Crystal  Space group  Theory  Remark  ΔE_mix vs. Fd-3m PbIn₂O₄ and Fd-3m PbGa₂O₄ [meV/atom]
GaInPbO₄  Imma, No. 74  SCAN  doubtful: it includes the strain energy of another functional's geometry  -21.01